Simulation summary

Q: What does HSE06 hybrid DFT give for the (101) surface plane of ordered Ta0.8Nb0.2Ir (P4/mmm) (11.3 Å film)?
A: The calculated band gap is 0.0 eV.

Task: estimate the HISS result for a film, in (0001) orientation, of BaMo3Te3 (about 11 Å thick, with Sr for the outermost Ba).
Answer: calculated band gap 0.0 eV

Task: estimate the r2SCAN meta-GGA result for the (010) surface plane of Bi2Hf2PdRu (I-42d) (6.8 Å film).
Answer: calculated band gap 0.0 eV

Q: What does HSE06 hybrid DFT give for the (110) surface plane of BiHfZr (I4mm) (10.6 Å film)?
A: The calculated band gap is 0.0 eV.

Task: estimate the r2SCAN meta-GGA result for the (110) surface plane of In5SrY4 (P4/mmm) (8.0 Å film).
Answer: calculated band gap 0.0 eV

Task: estimate the DFT-LDA result for ordered Mg0.5Cd0.25Zn0.25O (P3m1).
Answer: calculated band gap 0.7 eV

Task: estimate the r2SCAN meta-GGA result for the (100) surface plane of ordered In0.8Ga0.2P0.8Sb0.2 (Imm2) (4.2 Å film).
Answer: calculated band gap 0.7 eV

Q: What does HSE06 hybrid DFT give for Ge6Nb2V (C222)?
A: The calculated band gap is 0.0 eV.